GW (G0W0 from r²SCAN) run on ordered ZnTe₀.₂₅Se₀.₇₅ (P4̄3m) finished: calculated Eg (direct) = 2.43 eV, Z(VBM) = 0.78, QP weight at the CBM = 0.81, calculated band gap with SOC = 2.26 eV, calculated spin-orbit-corrected direct band-gap energy = 2.26 eV
GW (G0W0 from r²SCAN) run on CaAl12O19 (P63/mmc) finished: calculated Eg (direct) = 7.78 eV, Z(VBM) = 0.81, QP weight at the CBM = 0.86
HSE06 run on Cs₂KSe₄U (P2/m) finished: calculated Eg (direct) = 1.80 eV
r2SCAN run on OS₂Tm₂ (P2₁/c) (remark: 4f levels left out) finished: calculated Eg (direct) = 3.16 eV
HSE06 run on BeCs₄H₆ (Cm) finished: calculated Eg (direct) = 4.05 eV, calculated band gap with SOC = 3.99 eV
r²SCAN+rVV10 run on ordered Cs₀.₅Na₀.₅BaCl₃ (R3) finished: calculated Eg (direct) = 5.66 eV
HSE06 run on C3H5N7O2 (Cc) finished: calculated Eg (direct) = 4.45 eV, calculated band gap with SOC = 4.16 eV
HSE06 run on Cl₆K₂V (Immm) finished: calculated Eg (direct) = 2.24 eV
HSE06 run on RbNaTiO3 (C2/c) finished: calculated Eg (direct) = 5.39 eV, calculated band gap with SOC = 5.32 eV
HSE06 run on LiHf2N3 (Cmcm) finished: calculated Eg (direct) = 1.54 eV, calculated band gap with SOC = 1.52 eV, calculated spin-orbit-corrected direct band-gap energy = 1.52 eV
HSE06 run on EuI₄Rb₂ (Pbam) finished: calculated Eg (direct) = 3.42 eV, calculated band gap with SOC = 3.12 eV
HSE06 run on perovskite CrO₃Tl finished: calculated Eg (direct) = 1.69 eV, calculated band gap with SOC = 1.41 eV
HSE06 run on BaH₆IrNa (F4̄3m) finished: calculated Eg (direct) = 4.58 eV, calculated band gap with SOC = 4.18 eV, calculated spin-orbit-corrected direct band-gap energy = 4.27 eV
HSE06 run on LuOCl (R-3m) finished: calculated Eg (direct) = 6.35 eV, calculated band gap with SOC = 6.02 eV
HSE06 run on LiHgI (Cmcm) finished: calculated Eg (direct) = 1.75 eV, calculated band gap with SOC = 1.70 eV, calculated spin-orbit-corrected direct band-gap energy = 1.70 eV
HSE06 run on C₂₀H₈O₆ (I4₁md) finished: calculated Eg (direct) = 2.71 eV, calculated band gap with SOC = 2.68 eV
HSE06 run on AgSSeY (R3̄m) finished: calculated Eg (direct) = 2.53 eV, calculated band gap with SOC = 2.40 eV
HSE06 run on GeO₆Sr₂Ti (Fm3̄m) finished: calculated Eg (direct) = 4.40 eV, calculated band gap with SOC = 4.38 eV
GW (G0W0 from r²SCAN) run on langasite-type Ga₃O₁₄Si₂Sr₃Ta finished: calculated Eg (direct) = 6.75 eV, Z(VBM) = 0.78, QP weight at the CBM = 0.84, calculated band gap with SOC = 6.68 eV, calculated spin-orbit-corrected direct band-gap energy = 6.74 eV
HSE06 run on BiFe₂Nb₂Sb (Pm) finished: calculated Eg (direct) = 1.63 eV, calculated band gap with SOC = 1.31 eV, calculated spin-orbit-corrected direct band-gap energy = 1.59 eV
HSE06 run on AuBr₆PbTl₂ (P1̄) finished: calculated Eg (direct) = 0.97 eV, calculated band gap with SOC = 0.77 eV
HSE06 run on F₆HgLi₂Ni (P2₁/c) finished: calculated Eg (direct) = 3.75 eV, calculated band gap with SOC = 3.71 eV
HSE06 run on Cs4CeO4 (C2/m) finished: calculated Eg (direct) = 3.75 eV, calculated band gap with SOC = 3.40 eV
HSE06 run on Al2Si4O10(O2) (P-1) finished: calculated Eg (direct) = 5.73 eV, calculated band gap with SOC = 5.71 eV